[r²SCAN+rVV10] Ga2TeS2 (space group I41md): mean α_L (100 K) = 5.3 ×10⁻⁶ K⁻¹, mean α_L (200 K) = 8.0 ×10⁻⁶ K⁻¹, mean α_L (300 K) = 8.9 ×10⁻⁶ K⁻¹, mean α_L (400 K) = 9.3 ×10⁻⁶ K⁻¹, mean α_L (500 K) = 9.5 ×10⁻⁶ K⁻¹, mean α_L (700 K) = 9.7 ×10⁻⁶ K⁻¹
[r²SCAN] NiRuSe4 (space group P21/c): r.m.s. amplitude of vibration of selenium parallel to the a axis at 298 K = 0.066 Å, rms displacement u_rms of Se along [010] at T = 298 K = 0.066 Å, rms vibrational amplitude of selenium in the c direction at 298 K = 0.066 Å
[HSE06 with spin–orbit coupling] SrSnSeS (space group Pmm2): n_i at 300 K = 3.7e+14 cm⁻³, n_i at 600 K = 1.1e+17 cm⁻³, n_i at 900 K = 1e+18 cm⁻³
[r²SCAN] ordered ZnTe0.5S0.5 (space group Cm): elastic constant C11 = 115 GPa, elastic constant C12 = 30.6 GPa, elastic constant C13 = 40.1 GPa, elastic constant C22 = 109 GPa, elastic constant C23 = 45.0 GPa, elastic constant C33 = 98.1 GPa